First-principles data

Task: estimate the DD-RSH-CAM with spin-orbit coupling result for CdGaSbS4 (space group I-4).
Answer: calculated bandgap energy 1.62 eV

Task: estimate the DD-r2SCANH with spin-orbit coupling result for Tl2SeO3 (space group No. 8).
Answer: calculated bandgap energy 4.40 eV